Calculated properties

Formula; Space group; Functional; Formation energy per atom [eV atom⁻¹]
rubidium potassium beryllium arsenide Rb2K2BeAs2; R-3m; r2SCAN+rVV10; -0.54
Lu2RhZn intermetallic; Fm-3m; PBE; -0.61
La2Pd6Cu11 intermetallic; R-3m; r2SCAN; -0.34
lead mercury tungsten oxide Pb2HgWO6; P-1; r2SCAN; -1.58